Computed values

Compound & Symmetry & Method & 4d-projected local density of states at the Fermi level per eV per silver atom & 3p-projected local density of states at the Fermi level per eV per silicon atom & 5s-projected local density of states at the Fermi level per eV per tellurium atom & 5p-projected local density of states at the Fermi level per eV per tellurium atom \\
\hline
Ag₅SiTe₆ & No. 12 & r2SCAN+rVV10 & 0.14 & 0.10 & 0.014 & 0.64 \\